Computed values

1. WNbS<sub>2</sub>Te<sub>2</sub>, Ta<sub>Nb</sub> in a sheet, 16.7% Ta substitution: DFT-PBEsol (remark: doubtful) WF 4.86 eV
2. AlZnSrSi<sub>2</sub> (11-20) surface [P3m1], thickness t = 6.2 Å: PBE+D4 WF 3.50 eV